Calculated properties

With revTPSS, we obtain for a Co-for-Mn substitution (Co_Mn) in L21 MnRu₂Sb (1 out of 8) a DOS within ~0.4 eV of EF of 0.588 states/eV per atom, a spin polarization near the Fermi level of 78.84 %, a net spin magnetic moment per cell of 30.1 μB and a largest atomic spin magnetic moment of 3.484 μB. Calculations on a Cl-for-S substitution (Cl_S) (site 3 of 7) in S₇TaTeW₃ (#1) (1 out of 14) with MACE-MPA-0 (machine-learned potential) (remark: doubtful: it includes the strain energy of another functional's geometry) yield a substitutional energy of 0.20 eV. Calculations on a neutral vacant Sc site (Vac_Sc) (site 3 of 3) in N₂ScY (#5) (36-site supercell, all Δμ = 0 relative to the elemental phases) with GGA-PBEsol yield a formation energy E_f of 8.89 eV. With r²SCAN, we obtain for a S-for-Se substitution (S_Se) (site 1 of 2) in a sheet of ReSeTe (1 out of 12) (remark: doubtful) an E_vac − E_VBM of 5.05 eV. Calculations on a (110)-oriented As₄La₅S surface (#139) (t_film = 12.1 Å) with r²SCAN yield a mean nearest-neighbor separation of 2.991 Å, an extent of the slab's atomic coordinates along the surface normal of 9.305 Å and a smallest interatomic separation of 2.856 Å. With HSEsol, we obtain for Sb4STe5 (Cm) a calculated band-gap energy of 0.36 eV. With GGA-PBEsol, we obtain for SSe₂TeZn₄ (#160) a bulk elastic modulus of 63 GPa. With r2SCAN+rVV10+SOC, we obtain for In substituting for Mg (next to 8 Pt and 4 Zn) in Mg3Pt4Zn (C2/m) (1 in 12) (remark: doubtful) a DOS within ~0.4 eV of EF of 0.236 states/eV per atom. With r2SCAN+D3(BJ)-ATM, we obtain for a neutral vacant O site (Vac_O) in LaLuO₂ (#166) (28 atoms per supercell) a DOS within ~0.4 eV of EF of 0.248 states/eV per atom. With TASK, we obtain for a sheet of Zr4S7Se (Cm) (1 layer) a mh* (harmonic average over directions) of 0.295 m₀. Calculations on a (110)-oriented Ru₄V₅W surface (#123) (t_film = 4.2 Å) with GGA-PBEsol yield a WF of 4.68 eV. Calculations on As₃Ga₃In₂Sb₂ (#44) with PET-OMat-S+D3(BJ) (machine-learned potential) yield a volume of 27.5 Å³ per atom. With GGA-PBEsol, we obtain for In6NSbP2As2 (Cm) a mixing enthalpy with respect to Cm In₆NP₃As₂ and Cm In₆NSb₃As₂ of 15.12 meV atom⁻¹. With HSE, we obtain for a (010)-oriented HfNbZr₃ surface (#2) (t_film = 7.0 Å) a WF of 3.78 eV. Calculations on an ultrathin sheet of ISY (#59) (1 monolayer) with r2SCAN+D3(BJ)-ATM+SOC yield an E_vac − E_VBM of 6.80 eV. With r2SCAN+rVV10, we obtain for CoCrNb₂ (#123) (remark: doubtful: a missing or small moment may come from starting with too little spin, or none) a volume of 14.2 Å³ per atom. With r²SCAN, we obtain for a (010)-oriented Fe₅Zn surface (#65) (t_film = 17.8 Å) a total magnetic moment per atom of 2.16 μB per atom. Calculations on a Ba-for-K substitution (Ba_K) in Fe₂K₂O₅Rb₄ (#8) (1 out of 4) with HSE yield a calculated widest band gap in the vicinity of the Fermi level of 2.546 eV and a calculated energy of the lowest unoccupied state relative to the highest occupied state of 0.000 eV. With DFT-LDA, we obtain for a Zr-for-Ru substitution (Zr_Ru) in B₃Ru₂ (#194) (1 out of 16) a DOS within ~0.4 eV of EF of 0.245 states/eV per atom. Calculations on a (100)-oriented CuLi₅O₄ surface (#2) (t_film = 6.6 Å) with r2SCAN+D3(BJ) yield a surface formation energy of 0.94 J/m². Calculations on a neutral Hg self-interstitial (Hgᵢ) in Br₆Ca₂Hg (#12) (27-site supercell, all Δμ = 0 relative to the elemental phases) with r2SCAN+D3(BJ) yield a formation energy E_f of 0.90 eV. With BEEF-vdW, we obtain for FeRuSc₁₀ (#2) an enthalpy of formation of -0.13 eV per atom. With r2SCAN+SOC, we obtain for Ru₅TaTi₄ (#123) an enthalpy of formation of -0.76 eV per atom. Calculations on a neutral N vacancy (next to 1 Cr and 5 Ti) in Ti2CrCN2 (I4mm) (30-atom cell, from the pure elements) with GGA-PBEsol (remark: not the ground state) yield a formation energy E_f of 2.43 eV. Calculations on the (110) surface of Sr2RuH6 (Fm-3m) (10.6 Å film) with HISS+SOC yield an EA of 1.66 eV. With r²SCAN, we obtain for a (001)-oriented scheelite-type AsNdO₄ surface (t_film = 8.6 Å) an E_vac − E_VBM of 6.73 eV. With MEAM (force field), we obtain for Fe₅Mn (#191) a volume of 12.0 Å³ per atom. Calculations on Ge₂Ni₂Sc (#139) with SevenNet-l3i5 (machine-learned potential) yield a lowest optical phonon frequency at Γ (imaginary shown as negative) of 67.03 1/cm. Calculations on an ultrathin sheet of I₂OTa with r2SCAN+D3(BJ)-ATM yield an EA of 4.03 eV. Calculations on O3-CoNaO₂ with HSE yield a calculated minimum direct band gap of 4.220 eV. Calculations on Br₂HgO₂Sr₂ (#12) with HSE yield a unit-cell parameter a of 12.01 Å, a lattice constant b of 4.051 Å and a unit-cell edge length c of 8.141 Å. With HSE, we obtain for Pd₂SrY (#6) a calculated band-gap energy of 0.00 eV.